First-principles data

Calculations on CdP2 (Pna21) with derived from HSE06, and from the study of doping limits (r2SCAN, against HSE06's band edges) yield an energy difference between the n-type and p-type doping limits of 2.50 eV.

Calculations on Li3Ga3SiTe4Se4 (P2) with derived from HSE06, and from the study of doping limits (r2SCAN+rVV10, against HSE06's band edges) yield an energy difference between the n-type and p-type doping limits of 0.72 eV.